Formula, System, Theory, Remark, Result
shorted metal-ferroelectric-metal structure of Pca2_1 ZrO2(001) with W(110) as top and bottom electrodes, "8 cation planes thick, bcc W strained to fit the film, abrupt single-domain model, polarization counted from cubic fluorite, with 1/2 O removed for each outermost cation at its top interface, at the bottom electrode", LDA on r2SCAN+rVV10 geometries, the same calculation in r2SCAN+rVV10 missed its lab check; includes any change in the interface's bonding, change in the electron barrier on polarization switching (pointing away from the electrode minus toward it) -0.32 eV
a shorted capacitor of polar (Pca21) ZrO2 (001) between Ta-ended TaC(111) electrodes, "8 cation planes thick, rock-salt TaC strained to fit the film, abrupt single-domain model, polarization counted from cubic fluorite", r2SCAN+rVV10, this method missed its lab check; includes any change in the interface's bonding, change in the electron barrier on polarization switching (pointing away from the electrode minus toward it) -0.77 eV; effective screening length -0.054 Å
shorted thin-film capacitor of wurtzite-structured Ga0.67Sc0.33N(0001) with V-terminated VN(111) as top and bottom electrodes, "8 cation planes thick, ordered alloy with zigzag chains of the rarer cation, rock-salt VN strained to fit the film, single domain", PBEsol with a finer k-mesh on r2SCAN+rVV10 geometries, "the same calculation in r2SCAN+rVV10 missed its lab check; an interface reacted; rough, as the potential in the film isn't linear; includes any change in the interface's bonding", change in the electron barrier on polarization switching (pointing away from the electrode minus toward it) 0.02 eV
a shorted capacitor of polar (Pca21) HfO2 (111) between Re(0001) electrodes, "6 cation planes thick, hcp Re strained to fit the film, abrupt single-domain model, polarization counted from cubic fluorite", PBEsol with a finer k-mesh on r2SCAN+rVV10 geometries, the same calculation in r2SCAN+rVV10 missed its lab check; includes any change in the interface's bonding, change in the electron barrier on polarization switching (pointing away from the electrode minus toward it) -0.16 eV
a shorted capacitor of polar (Pca21) Hf0.5Zr0.5O2 (001) between W(110) electrodes, "8 cation planes thick, ordered alloy, bcc W strained to fit the film, single domain, polarization counted from cubic fluorite, with Sn in place of all the outermost cations at its top interface, at the bottom electrode", RPBE on r2SCAN+rVV10 geometries, the same calculation in r2SCAN+rVV10 missed its lab check; an interface reacted; includes any change in the interface's bonding, change in the electron barrier on polarization switching (pointing away from the electrode minus toward it) -0.28 eV
RuAl(110)/Pca2_1-Hf0.5Zr0.5O2(001)/RuAl(110) heterostructure under short-circuit boundary conditions, "8 cation planes thick, ordered alloy, CsCl-type RuAl strained to fit the film, abrupt single-domain model, polarization counted from cubic fluorite, with 1/2 O removed for each outermost cation at its top interface, at the top electrode", r2SCAN+rVV10, this method missed its lab check; includes any change in the interface's bonding, change in the electron barrier on polarization switching (pointing away from the electrode minus toward it) -0.21 eV; effective screening length -0.016 Å
shorted capacitor of wurtzite Al0.67Sc0.33N (0001) on Pt(111) and under Nb-ended NbN(111), "8 cation planes thick, ordered alloy with zigzag chains of the rarer cation, fcc Pt and rock-salt NbN strained to fit the film, abrupt single-domain model, at the top electrode", PBEsol on r2SCAN+rVV10 geometries, "the same calculation in r2SCAN+rVV10 missed its lab check; the top electrode is strained by up to 5.0%; a band edge is near the Fermi level in r2SCAN+rVV10, so carriers may spill into the film; includes any change in the interface's bonding", change in the electron barrier on polarization switching (pointing away from the electrode minus toward it) 0.95 eV
ferroelectric o-phase (Pca21) HfO2 (001) layer between two grounded Ti-terminated TiN (111) contacts, "8 cation planes thick, rock-salt TiN strained to fit the film, abrupt single-domain model, polarization counted from cubic fluorite, with 1/2 O removed and 1/2 N added for each outermost cation at its top interface, at the top electrode", TASK on r2SCAN+rVV10 geometries, "the same calculation in r2SCAN+rVV10 missed its lab check; a band edge is near the Fermi level in r2SCAN+rVV10, so carriers may spill into the film; electrons in the film probably pin an interface's barrier; includes any change in the interface's bonding", change in the electron barrier on polarization switching (pointing away from the electrode minus toward it) 1.68 eV
a shorted capacitor of polar (Pca21) Hf0.5Zr0.5O2 (001) between Mo(110) electrodes, "8 cation planes thick, ordered alloy, bcc Mo strained to fit the film, abrupt single-domain model, polarization counted from cubic fluorite, with 1/6 O removed for each outermost cation at its top interface, at the top electrode", TASK on r2SCAN+rVV10 geometries, the same calculation in r2SCAN+rVV10 missed its lab check; includes any change in the interface's bonding, change in the electron barrier on polarization switching (pointing away from the electrode minus toward it) 0.01 eV
ferroelectric o-phase (Pca21) Hf0.5Zr0.5O2 (001) layer between two grounded Ta-terminated TaN (111) contacts, "8 cation planes thick, ordered alloy, rock-salt TaN strained to fit the film, abrupt single-domain model, polarization counted from cubic fluorite, with 1 O added for each outermost cation at its top interface, at the bottom electrode", PBEsol with a finer k-mesh on r2SCAN+rVV10 geometries, the same calculation in r2SCAN+rVV10 missed its lab check; an electrode reconstructed; includes any change in the interface's bonding, change in the electron barrier on polarization switching (pointing away from the electrode minus toward it) -0.72 eV
a shorted capacitor of wurtzite AlN (0001) between Ru(0001) electrodes, "8 cation planes thick, hcp Ru strained to fit the film, abrupt single-domain model, with 1 N added for each outermost cation at its top interface, at the bottom electrode", PBEsol on r2SCAN+rVV10 geometries, the same calculation in r2SCAN+rVV10 missed its lab check; includes any change in the interface's bonding, change in the electron barrier on polarization switching (pointing away from the electrode minus toward it) -0.11 eV
a shorted capacitor of polar (Pca21) Hf0.5Zr0.5O2 (001) between Al(110) electrodes, "8 cation planes thick, ordered alloy, fcc Al strained to fit the film, abrupt single-domain model, polarization counted from cubic fluorite", r2SCAN+rVV10, this method missed its lab check; the electrode is strained by up to 6.9%; an electrode reconstructed; includes any change in the interface's bonding, change in the electron barrier on polarization switching (pointing away from the electrode minus toward it) -0.41 eV; effective screening length -0.031 Å